{"formula": "Ba2IrGa3", "sg": "P6_3/mmc, hexagonal", "xc": "r²SCAN", "states at the Fermi level per eV per atom of its element (Ba 5d)": 0.53, "states at the Fermi level per eV per atom of its element (Ir 5d)": 0.62, "states at the Fermi level per eV per atom of its element (Ga 4s)": 0.060, "states at the Fermi level per eV per atom of its element (Ga 4p)": 0.54}
{"formula": "Ba6Ag3Au", "sg": "P2_1/m, monoclinic", "xc": "r²SCAN", "states at the Fermi level per eV per atom of its element (Ba 5d)": 0.81, "states at the Fermi level per eV per atom of its element (Ag 4d)": 0.019, "states at the Fermi level per eV per atom of its element (Au 5d)": 0.033}
{"formula": "Nb2Ru5SiB2", "sg": "P4/mbm, tetragonal", "xc": "r²SCAN", "states at the Fermi level per eV per atom of its element (Nb 4d)": 0.60, "states at the Fermi level per eV per atom of its element (Ru 4d)": 0.30, "states at the Fermi level per eV per atom of its element (Si 3p)": 0.059, "states at the Fermi level per eV per atom of its element (B 2p)": 0.078}
{"formula": "YScPtZn", "sg": "F-43m", "xc": "r²SCAN", "states at the Fermi level per eV per atom of its element (Y 4d)": 0.53, "states at the Fermi level per eV per atom of its element (Sc 3d)": 0.59, "states at the Fermi level per eV per atom of its element (Pt 5d)": 0.19, "states at the Fermi level per eV per atom of its element (Zn 3d)": 0.009}
{"formula": "Mg5Zr3", "sg": "Cmmm, orthorhombic", "xc": "r²SCAN", "states at the Fermi level per eV per atom of its element (Zr 4d)": 1.29}
{"formula": "Mg16Al12F", "sg": "Cm", "xc": "r²SCAN", "states at the Fermi level per eV per atom of its element (Al 3p)": 0.30, "states at the Fermi level per eV per atom of its element (F 2p)": 0.030}
{"formula": "Zr3Fe2Ir", "sg": "P4/mmm, tetragonal", "xc": "r²SCAN", "states at the Fermi level per eV per atom of its element (Zr 4d)": 0.39, "states at the Fermi level per eV per atom of its element (Fe 3d)": 0.72, "states at the Fermi level per eV per atom of its element (Ir 5d)": 0.45}
{"formula": "FeRuSb4", "sg": "P2/m, monoclinic", "xc": "r²SCAN", "states at the Fermi level per eV per atom of its element (Fe 3d)": 0.73, "states at the Fermi level per eV per atom of its element (Ru 4d)": 0.18, "states at the Fermi level per eV per atom of its element (Sb 5s)": 0.009, "states at the Fermi level per eV per atom of its element (Sb 5p)": 0.11}
{"formula": "Sr3Au2As4", "sg": "C2/m, monoclinic", "xc": "r2SCAN+rVV10", "states at the Fermi level per eV per atom of its element (Sr 4d)": 0.036, "states at the Fermi level per eV per atom of its element (Au 5d)": 0.026, "states at the Fermi level per eV per atom of its element (As 4s)": 0.016, "states at the Fermi level per eV per atom of its element (As 4p)": 0.12}
{"formula": "Ca3CuZn8", "sg": "R3m", "xc": "r²SCAN", "states at the Fermi level per eV per atom of its element (Ca 3d)": 0.53, "states at the Fermi level per eV per atom of its element (Cu 3d)": 0.079, "states at the Fermi level per eV per atom of its element (Zn 3d)": 0.008}
{"formula": "NaEu4S5", "sg": "I4/m", "xc": "r2SCAN+rVV10", "states at the Fermi level per eV per atom of its element (Eu 5d)": 0.066, "states at the Fermi level per eV per atom of its element (Eu 4f)": 2.60, "states at the Fermi level per eV per atom of its element (S 3p)": 0.092}
{"formula": "ordered In2.5Ga0.5Sn", "sg": "Pbam, orthorhombic", "xc": "r²SCAN", "states at the Fermi level per eV per atom of its element (In 5s)": 0.13, "states at the Fermi level per eV per atom of its element (In 5p)": 0.29, "states at the Fermi level per eV per atom of its element (Ga 4s)": 0.12, "states at the Fermi level per eV per atom of its element (Ga 4p)": 0.28, "states at the Fermi level per eV per atom of its element (Sn 5s)": 0.088, "states at the Fermi level per eV per atom of its element (Sn 5p)": 0.46}
{"formula": "Ta2Co2RuIrZn2", "sg": "P-4m2, tetragonal", "xc": "r²SCAN", "states at the Fermi level per eV per atom of its element (Ta 5d)": 0.32, "states at the Fermi level per eV per atom of its element (Co 3d)": 0.28, "states at the Fermi level per eV per atom of its element (Ru 4d)": 0.34, "states at the Fermi level per eV per atom of its element (Ir 5d)": 0.18, "states at the Fermi level per eV per atom of its element (Zn 3d)": 0.010}
{"formula": "Zr3PdAu2Al3", "sg": "P-62m, hexagonal", "xc": "r²SCAN", "states at the Fermi level per eV per atom of its element (Zr 4d)": 0.58, "states at the Fermi level per eV per atom of its element (Pd 4d)": 0.092, "states at the Fermi level per eV per atom of its element (Au 5d)": 0.087, "states at the Fermi level per eV per atom of its element (Al 3p)": 0.19}
{"formula": "PdGe2", "sg": "Cmce", "xc": "r²SCAN", "states at the Fermi level per eV per atom of its element (Pd 4d)": 0.22, "states at the Fermi level per eV per atom of its element (Ge 4s)": 0.10, "states at the Fermi level per eV per atom of its element (Ge 4p)": 0.27}
{"formula": "La3Co2Si2N3", "sg": "I4/mmm", "xc": "r²SCAN", "states at the Fermi level per eV per atom of its element (La 5d)": 0.26, "states at the Fermi level per eV per atom of its element (La 4f)": 0.045, "states at the Fermi level per eV per atom of its element (Co 3d)": 0.75, "states at the Fermi level per eV per atom of its element (Si 3p)": 0.16, "states at the Fermi level per eV per atom of its element (N 2p)": 0.11}